Simulation summary

TaPbSe2 (space group P-6m2) by rev-vdW-DF2 → lowest optical phonon at the zone centre (negative if imaginary) 21.63 cm⁻¹
orthorhombic TaTiSi<sub>2</sub> (space group Cmmm, #65) by LDA → lowest optical phonon at the zone centre (negative if imaginary) 30.44 cm⁻¹
perite PbBiO<sub>2</sub>Cl, -3% biaxial strain parallel to (100), zero out-of-plane strain by PBEsol → lowest optical phonon at the zone centre (negative if imaginary) 73.25 cm⁻¹, mean electronic relative permittivity 6.266, long-wavelength refractive index (mean over directions) 2.503
orthorhombic HfVO<sub>4</sub> (space group Pmc2<sub>1</sub>, #26) by PET-OMat-S (machine-learned potential) → lowest optical phonon at the zone centre (negative if imaginary) 20.88 cm⁻¹
hexagonal Au<sub>2</sub>AgIn (space group P-6m2, #187) by SevenNet-l3i5 (machine-learned potential) → lowest optical phonon at the zone centre (negative if imaginary) 46.30 cm⁻¹
Cd2PI (space group R3m) by PBE+D3(BJ) → lowest optical phonon at the zone centre (negative if imaginary) 33.12 cm⁻¹
double perovskite Sr<sub>2</sub>MgWO<sub>6</sub> (space group I4/m, #87), ε<sub>biax</sub> = +2% in the (001) plane by PBE → lowest optical phonon at the zone centre (negative if imaginary) -67.09 cm⁻¹
rhombohedral Li<sub>2</sub>VNbO<sub>6</sub> (space group R-3, #148) by PBE → lowest optical phonon at the zone centre (negative if imaginary) -345.3 cm⁻¹
Al4Se3S (space group P3m1) by PBE+D3(BJ) → lowest optical phonon at the zone centre (negative if imaginary) 21.93 cm⁻¹, mean electronic relative permittivity 6.545, long-wavelength refractive index (mean over directions) 2.558, birefringence (extraordinary less ordinary index) -0.324
monoclinic Hf<sub>3</sub>PtSi<sub>4</sub> (space group Pm, #6) by MACE-MPA-0 (machine-learned potential) → lowest optical phonon at the zone centre (negative if imaginary) 45.87 cm⁻¹
gamma′-Ni3Al (space group Pm-3m) by PBEsol → lowest optical phonon at the zone centre (negative if imaginary) 212.8 cm⁻¹
Mg3Fe3As4 (space group P-43m) by PBEsol (remark: not the ground state) → lowest optical phonon at the zone centre (negative if imaginary) 81.77 cm⁻¹
orthorhombic GaAl<sub>2</sub>P<sub>3</sub> (space group Imm2, #44) by GFN1-xTB (tight binding) → lowest optical phonon at the zone centre (negative if imaginary) 99.88 cm⁻¹
rhombohedral Al<sub>5</sub>PAs<sub>4</sub> (space group R3m, #160), ε<sub>biax</sub> = +1% in the (0001) plane by PBEsol → lowest optical phonon at the zone centre (negative if imaginary) 52.05 cm⁻¹, mean electronic relative permittivity 9.371, long-wavelength refractive index (mean over directions) 3.061
cubic double perovskite Ba<sub>2</sub>BiTaO<sub>6</sub> by PBE → lowest optical phonon at the zone centre (negative if imaginary) -135.6 cm⁻¹
LuGaAl2O6 (space group R3) by MACE-MPA-0+D3(BJ) (machine-learned potential) → lowest optical phonon at the zone centre (negative if imaginary) 150.1 cm⁻¹
NbWS4 (space group P-6m2), +3% biaxial strain in the (0001) plane by GFN1-xTB (tight binding) → lowest optical phonon at the zone centre (negative if imaginary) 12.63 cm⁻¹
4H-ZnS (space group P6<sub>3</sub>mc, #186) by PET-MAD-S 1.6 (machine-learned potential) → lowest optical phonon at the zone centre (negative if imaginary) 55.41 cm⁻¹
tetragonal NiCu<sub>2</sub>Zn (space group P4/mmm, #123) by LDA → lowest optical phonon at the zone centre (negative if imaginary) 186.1 cm⁻¹
trigonal NbW<sub>2</sub>MoS<sub>8</sub> (space group P3m1, #156) by GFN1-xTB (tight binding) → lowest optical phonon at the zone centre (negative if imaginary) 10.62 cm⁻¹
tetragonal LaNbC<sub>2</sub> (space group P4/mmm, #123) by PBEsol → lowest optical phonon at the zone centre (negative if imaginary) -450.6 cm⁻¹
LiMg (space group P-6m2), +0.75% biaxial strain in the (10-10) plane by PBE → lowest optical phonon at the zone centre (negative if imaginary) 139.0 cm⁻¹
tetragonal BAl<sub>3</sub>As<sub>4</sub> (space group P-4m2, #115) by PET-OMAD-S (machine-learned potential) → lowest optical phonon at the zone centre (negative if imaginary) 71.81 cm⁻¹
tetragonal Mo<sub>2</sub>Ag<sub>2</sub>Cu (space group I4mm, #107) by SevenNet-l3i5 (machine-learned potential) → lowest optical phonon at the zone centre (negative if imaginary) 78.24 cm⁻¹